DFT results

ωB97M-V//ωB97X-D3(BJ) gives the gas-phase protolysis Mo(CH2CHCH2)Cp(CO)2 + HCl → MoCpCl(CO)2 + CH3CHCH2 an Eckart κ(T) for the highest transition state at T = 100 °C of 1.2, an Eckart κ(T) for the highest transition state at T = 200 °C of 1.1, an Eckart κ(T) for the highest transition state at T = 300 °C of 1.1 and an Eckart κ(T) for the highest transition state at T = 400 °C of 1.
ωB97M-V//ωB97X-D3(BJ) gives the gas-phase oxidative addition MoCp2 + Si2H6 → Mo(SiH3)2Cp2 a κ_Eckart at 100 °C for the highest TS on the triplet path of 1, a κ_Eckart at 200 °C for the highest TS on the triplet path of 1, a κ_Eckart at 300 °C for the highest TS on the triplet path of 1 and a κ_Eckart at 400 °C for the highest TS on the triplet path of 1.
ωB97M-V//ωB97X-D3(BJ) predicts that the exchange reaction AlH(CH3)2(g) + SiH2Cl2(g) → Al(CH3)2Cl(g) + SiH3Cl(g) has an Eckart κ(T) for the highest transition state at T = 100 °C of 1, an Eckart κ(T) for the highest transition state at T = 200 °C of 1, an Eckart κ(T) for the highest transition state at T = 300 °C of 1 and an Eckart κ(T) for the highest transition state at T = 400 °C of 1.
ωB97M-V//ωB97X-D3(BJ) gives the gas-phase protolysis CoCp2 + CH3OH → Co(CH3O)Cp + CpH a Eckart tunneling factor at the highest transition state (100 °C, quartet path) of 1, a Eckart tunneling factor at the highest transition state (200 °C, quartet path) of 1, a Eckart tunneling factor at the highest transition state (300 °C, quartet path) of 1 and a Eckart tunneling factor at the highest transition state (400 °C, quartet path) of 1.
ωB97M-V//ωB97X-D3(BJ) gives the gas-phase silylation reaction B(CH3)3 + Si2H6 → CH3B(CH3)SiH3 + SiH3CH3 an Eckart κ(T) for the highest transition state at T = 100 °C of 1.1, an Eckart κ(T) for the highest transition state at T = 200 °C of 1, an Eckart κ(T) for the highest transition state at T = 300 °C of 1 and an Eckart κ(T) for the highest transition state at T = 400 °C of 1.
ωB97M-V//ωB97X-D3(BJ) gives the gas-phase protolysis SiHCl3 + CH3OH → SiCl3OCH3 + H2 an Eckart κ(T) for the highest transition state at T = 100 °C of 4.2, an Eckart κ(T) for the highest transition state at T = 200 °C of 2.2, an Eckart κ(T) for the highest transition state at T = 300 °C of 1.7 and an Eckart κ(T) for the highest transition state at T = 400 °C of 1.5.
ωB97M-V//ωB97X-D3(BJ) gives the exchange reaction SiH2Cl2(g) + Al(C2H5)3(g) → SiHCl2CH2CH3(g) + AlH(C2H5)2(g) an Eckart κ(T) for the highest transition state at T = 100 °C of 1, an Eckart κ(T) for the highest transition state at T = 200 °C of 1, an Eckart κ(T) for the highest transition state at T = 300 °C of 1 and an Eckart κ(T) for the highest transition state at T = 400 °C of 1.
ωB97M-V//ωB97X-D3(BJ) predicts that the gas-phase protolysis Ru(C2H5)Cp(CO)2 + CH3OH → Ru(CH3O)Cp(CO)2 + C2H6 has an Eckart κ(T) for the highest transition state at T = 100 °C of 2.1, an Eckart κ(T) for the highest transition state at T = 200 °C of 1.6, an Eckart κ(T) for the highest transition state at T = 300 °C of 1.3 and an Eckart κ(T) for the highest transition state at T = 400 °C of 1.2.
ωB97M-V//ωB97X-D3(BJ) predicts that the gas-phase reaction MoOF4 + HOSiH2OSiH2OH → MoO(OSiH2OSiH2OH)F3 + HF (path: proton relay through the neighboring OH; second reactant: a molecular model of a pair of neighbouring silanols; surface modeled: silica) has an Eckart κ(T) for the highest transition state at T = 100 °C of 1, an Eckart κ(T) for the highest transition state at T = 200 °C of 1, an Eckart κ(T) for the highest transition state at T = 300 °C of 1 and an Eckart κ(T) for the highest transition state at T = 400 °C of 1.
ωB97M-V//ωB97X-D3(BJ) predicts that the exchange reaction Ga(CH3)3(g) + SiH(CH3)3(g) → GaH(CH3)2(g) + Si(CH3)4(g) has an Eckart κ(T) for the highest transition state at T = 100 °C of 1, an Eckart κ(T) for the highest transition state at T = 200 °C of 1, an Eckart κ(T) for the highest transition state at T = 300 °C of 1 and an Eckart κ(T) for the highest transition state at T = 400 °C of 1.
ωB97M-V//ωB97X-D3(BJ) predicts that the oxidative-addition pathway from Ir(acac)(CO)2 + SiH4 to IrH(SiH3)(acac)(CO)2 in the gas phase (acac: acetylacetonate) has an Eckart κ(T) for the highest transition state at T = 100 °C of 1, an Eckart κ(T) for the highest transition state at T = 200 °C of 1, an Eckart κ(T) for the highest transition state at T = 300 °C of 1 and an Eckart κ(T) for the highest transition state at T = 400 °C of 1.
ωB97M-V//ωB97X-D3(BJ) predicts that the exchange reaction Al(CH3)2Cl(g) + SiH2Cl2(g) → AlH(CH3)Cl(g) + SiHCl2CH3(g) has an Eckart κ(T) for the highest transition state at T = 100 °C of 1, an Eckart κ(T) for the highest transition state at T = 200 °C of 1, an Eckart κ(T) for the highest transition state at T = 300 °C of 1 and an Eckart κ(T) for the highest transition state at T = 400 °C of 1.
ωB97M-V//ωB97X-D3(BJ) predicts that the exchange reaction ScBr3(g) + SiH2Cl2(g) → ScBr2Cl(g) + SiH2BrCl(g) has an Eckart κ(T) for the highest transition state at T = 100 °C of 1, an Eckart κ(T) for the highest transition state at T = 200 °C of 1, an Eckart κ(T) for the highest transition state at T = 300 °C of 1 and an Eckart κ(T) for the highest transition state at T = 400 °C of 1.
ωB97M-V//ωB97X-D3(BJ) predicts that the gas-phase silylation Ru(Me-amd)2(CO)2 + Si2H6 → Ru(Me-amd)(SiH3)(CO)2 + SiH3N(C(CH3)(NCH3))(CH3) (Me-amd: N,N'-dimethylacetamidinate) has an Eckart κ(T) for the highest transition state at T = 100 °C of 1, an Eckart κ(T) for the highest transition state at T = 200 °C of 1, an Eckart κ(T) for the highest transition state at T = 300 °C of 1 and an Eckart κ(T) for the highest transition state at T = 400 °C of 1.
ωB97M-V//ωB97X-D3(BJ) gives the gas-phase ligand exchange AlH(CH3)2 + SiH2I2 → AlH(CH3)I + SiH2ICH3 an Eckart κ(T) for the highest transition state at T = 100 °C of 1, an Eckart κ(T) for the highest transition state at T = 200 °C of 1, an Eckart κ(T) for the highest transition state at T = 300 °C of 1 and an Eckart κ(T) for the highest transition state at T = 400 °C of 1.
ωB97M-V//ωB97X-D3(BJ) gives the exchange reaction NbF5(g) + SiH2Cl2(g) → NbClF4(g) + SiH2ClF(g) an Eckart κ(T) for the highest transition state at T = 100 °C of 1, an Eckart κ(T) for the highest transition state at T = 200 °C of 1, an Eckart κ(T) for the highest transition state at T = 300 °C of 1 and an Eckart κ(T) for the highest transition state at T = 400 °C of 1.
ωB97M-V//ωB97X-D3(BJ) predicts that the gas-phase abstraction Pt(CH3)2(cod) + H → Pt(CH2)(CH3)(cod) + H2 (cod: 1,5-cyclooctadiene) has an Eckart κ(T) for the highest transition state at T = 100 °C of 3.9, an Eckart κ(T) for the highest transition state at T = 200 °C of 2.3, an Eckart κ(T) for the highest transition state at T = 300 °C of 1.8 and an Eckart κ(T) for the highest transition state at T = 400 °C of 1.5.
ωB97M-V//ωB97X-D3(BJ) gives the gas-phase protolysis Ru(EtCp)(dmpd) + N2H4 → Ru(NH2NH)(dmpd) + EtCpH (EtCpH: 1-ethylcyclopentadiene, dmpd: 2,4-dimethylpentadienyl) an Eckart κ(T) for the highest transition state at T = 100 °C of 1, an Eckart κ(T) for the highest transition state at T = 200 °C of 1, an Eckart κ(T) for the highest transition state at T = 300 °C of 1 and an Eckart κ(T) for the highest transition state at T = 400 °C of 1.
ωB97M-V//ωB97X-D3(BJ) gives the gas-phase protolysis TiI4 + HCOOH → Ti(HCOO)I3 + HI an Eckart κ(T) for the highest transition state at T = 100 °C of 1, an Eckart κ(T) for the highest transition state at T = 200 °C of 1, an Eckart κ(T) for the highest transition state at T = 300 °C of 1 and an Eckart κ(T) for the highest transition state at T = 400 °C of 1.
ωB97M-V//ωB97X-D3(BJ) predicts that the oxidative addition reaction MoCl4 + N2H4 → Mo(NH2)2Cl4 in the gas phase has a κ_Eckart at 100 °C for the highest TS on the triplet path of 2.1, a κ_Eckart at 200 °C for the highest TS on the triplet path of 1.5, a κ_Eckart at 300 °C for the highest TS on the triplet path of 1.3 and a κ_Eckart at 400 °C for the highest TS on the triplet path of 1.2.
ωB97M-V//ωB97X-D3(BJ) gives the gas-phase addition Ta((CH3)3CN)(N(CH3)2)3 + N2H4 → Ta((CH3)3CNH)(N(CH3)2)3(NH2NH) an Eckart κ(T) for the highest transition state at T = 100 °C of 7, an Eckart κ(T) for the highest transition state at T = 200 °C of 3.1, an Eckart κ(T) for the highest transition state at T = 300 °C of 2.1 and an Eckart κ(T) for the highest transition state at T = 400 °C of 1.7.
ωB97M-V//ωB97X-D3(BJ) gives the gas-phase oxidative addition Rh(hfac)(CO) + NH3 → RhH(hfac)(NH2)(CO) (hfac: hexafluoroacetylacetonate) an Eckart κ(T) for the highest transition state at T = 100 °C of 1.4, an Eckart κ(T) for the highest transition state at T = 200 °C of 1.2, an Eckart κ(T) for the highest transition state at T = 300 °C of 1.2 and an Eckart κ(T) for the highest transition state at T = 400 °C of 1.1.
ωB97M-V//ωB97X-D3(BJ) predicts that the gas-phase silylation Rh(hfac)(CO)2 + Si2H6 → Rh(SiH3)(CO)2 + SiH3OC(CF3)(CHC(CF3)(O)) (hfac: hexafluoroacetylacetonate) has an Eckart κ(T) for the highest transition state at T = 100 °C of 1, an Eckart κ(T) for the highest transition state at T = 200 °C of 1, an Eckart κ(T) for the highest transition state at T = 300 °C of 1 and an Eckart κ(T) for the highest transition state at T = 400 °C of 1.
ωB97M-V//ωB97X-D3(BJ) predicts that the gas-phase reaction Zr(N(CH3)2)4 + cyclo[NHSiH2NHSiH2] → Zr(NHSiH2NHSiH2N(CH3)2)(N(CH3)2)3 (second reactant: a molecular model of a silazane ring of two Si; surface modeled: silicon nitride) has an Eckart κ(T) for the highest transition state at T = 100 °C of 1, an Eckart κ(T) for the highest transition state at T = 200 °C of 1, an Eckart κ(T) for the highest transition state at T = 300 °C of 1 and an Eckart κ(T) for the highest transition state at T = 400 °C of 1.
ωB97M-V//ωB97X-D3(BJ) gives the gas-phase reaction Si(OCH3)3(CH2CH2CH3) + Si(OH)(OSiH3)3 → Si(OCH3)2(CH2CH2CH3)(OSi(OSiH3)3) + CH3OH (second reactant: a molecular model of a lone silanol; surface modeled: silica) an Eckart κ(T) for the highest transition state at T = 100 °C of 1.7, an Eckart κ(T) for the highest transition state at T = 200 °C of 1.4, an Eckart κ(T) for the highest transition state at T = 300 °C of 1.2 and an Eckart κ(T) for the highest transition state at T = 400 °C of 1.2.
ωB97M-V//ωB97X-D3(BJ) gives gas-phase abstraction from SiH2Cl2 by atomic hydrogen to form SiHCl2 and H2 an Eckart κ(T) for the highest transition state at T = 100 °C of 2.1, an Eckart κ(T) for the highest transition state at T = 200 °C of 1.6, an Eckart κ(T) for the highest transition state at T = 300 °C of 1.4 and an Eckart κ(T) for the highest transition state at T = 400 °C of 1.3.
ωB97M-V//ωB97X-D3(BJ) (ωB97X-V for some structures) gives the exchange reaction MoOCl4(g) + AlH3(g) → MoH(O)Cl3(g) + AlH2Cl(g) an Eckart κ(T) for the highest transition state at T = 100 °C of 1, an Eckart κ(T) for the highest transition state at T = 200 °C of 1, an Eckart κ(T) for the highest transition state at T = 300 °C of 1 and an Eckart κ(T) for the highest transition state at T = 400 °C of 1.
ωB97M-V//ωB97X-D3(BJ) gives the gas-phase protolysis MoH2Cp2 + CH3OH → MoH(CH3O)Cp2 + H2 an Eckart κ(T) for the highest transition state at T = 100 °C of 5.2, an Eckart κ(T) for the highest transition state at T = 200 °C of 2.4, an Eckart κ(T) for the highest transition state at T = 300 °C of 1.8 and an Eckart κ(T) for the highest transition state at T = 400 °C of 1.5.
ωB97M-V//ωB97X-D3(BJ) predicts that the gas-phase abstraction Ru(cymene)(tmm) + H → Ru(cyclo[C(CH(CH3)2)CHCHC(CH2)CHCH])(tmm) + H2 (cymene: p-cymene, tmm: trimethylenemethane) has an Eckart κ(T) for the highest transition state at T = 100 °C of 4.8, an Eckart κ(T) for the highest transition state at T = 200 °C of 2.6, an Eckart κ(T) for the highest transition state at T = 300 °C of 1.9 and an Eckart κ(T) for the highest transition state at T = 400 °C of 1.6.
ωB97M-V//ωB97X-D3(BJ) gives the gas-phase protolysis WO2Cl2 + N2H4 → WO2(NH2NH)Cl + HCl an Eckart κ(T) for the highest transition state at T = 100 °C of 1.3, an Eckart κ(T) for the highest transition state at T = 200 °C of 1.2, an Eckart κ(T) for the highest transition state at T = 300 °C of 1.1 and an Eckart κ(T) for the highest transition state at T = 400 °C of 1.1.
ωB97M-V//ωB97X-D3(BJ) gives the gas-phase oxidative addition Ir(acac)(cod) + SiH4 → IrH(SiH3)(acac)(cod) (acac: acetylacetonate, cod: 1,5-cyclooctadiene) an Eckart κ(T) for the highest transition state at T = 100 °C of 1, an Eckart κ(T) for the highest transition state at T = 200 °C of 1, an Eckart κ(T) for the highest transition state at T = 300 °C of 1 and an Eckart κ(T) for the highest transition state at T = 400 °C of 1.
ωB97M-V//ωB97X-D3(BJ) predicts that the gas-phase insertion MoF6 + SiCl2 → Mo(SiCl2F)F5 has an Eckart κ(T) for the highest transition state at T = 100 °C of 1, an Eckart κ(T) for the highest transition state at T = 200 °C of 1, an Eckart κ(T) for the highest transition state at T = 300 °C of 1 and an Eckart κ(T) for the highest transition state at T = 400 °C of 1.